First-principles data

Q: What does r2SCAN give for C at the O position paired with interstitial Li in α-quartz SiO2 (ground-state configuration in each charge state) (remark: the supercell may bias an open shell's anisotropy; not checked against measurements)?
A: The slope of the defect formation energy versus biaxial strain in the (001) plane (tensile positive) for charge state 0 is -53 meV/%, the strain sensitivity of the defect formation energy under [100] uniaxial tensile stress, signed minimum over orientations (q = 0) is -50 meV/% and the maximum ∂E_form/∂ε over orientations, uniaxial tension along [100] with lateral relaxation, charge state 0 is -5 meV/%.

Task: estimate the r2SCAN result for Mg at the Zr position paired with Y at the Zr position in monoclinic ZrO2 in P2_1/c (ground-state configuration in each charge state) (remark: the supercell may bias an open shell's anisotropy; not checked against measurements).
Answer: slope of the defect formation energy versus biaxial strain in the (001) plane (tensile positive) for charge state 0 -68 meV/% and strain derivative of the defect formation energy under uniaxial tension along [100], charge state 0 -79 meV/%

Task: estimate the r2SCAN result for N on O's site next to N on O's site in HfO2 in Pca21 (in its lowest form at each charge) (remark: the supercell may bias an open shell's anisotropy; not checked against measurements).
Answer: slope of defect formation energy vs. (001) biaxial tensile strain, charge state +3, Fermi level at VBM -255 meV/% and slope of defect formation energy vs. tensile strain, uniaxial stress along [100], charge +3, Fermi level at the valence band edge -130 meV/%

Q: What does DD-r2SCAN give for Sc at the Al position in α-Al2O3 in R-3c (ground-state configuration in each charge state) (remark: the supercell may bias an open shell's anisotropy; not checked against measurements)?
A: The slope of defect formation energy vs. (001) biaxial tensile strain, charge state +1, Fermi level at VBM is -202 meV/%, the strain derivative of the defect formation energy for uniaxial stress along [100] (tensile strain positive), charge state +1, EF at the VBM, minimum over defect orientations is -84 meV/% and the max ∂E_form/∂ε for [100] uniaxial stress, tension positive, maximum taken over orientations, charge state q = +1, εF = VBM is -50 meV/%.

Task: estimate the DD-r2SCAN result for Sc at the Mg position paired with Ti at the Mg position in MgO in Fm-3m (ground-state configuration in each charge state) (remark: the supercell may bias an open shell's anisotropy; not checked against measurements).
Answer: lower bound over defect orientations of the formation energy change per unit tensile biaxial strain in the (001) plane, defect charge 0 -152 meV/%, (dE_f/dε_∥)_max over orientations, (001) biaxial strain, tension positive, q = 0 -128 meV/%, strain sensitivity of the defect formation energy under [110] uniaxial tensile stress, signed minimum over orientations (q = 0) -99 meV/% and maximum ∂E_form/∂ε over orientations, uniaxial tension along [110] with lateral relaxation, charge state 0 -21 meV/%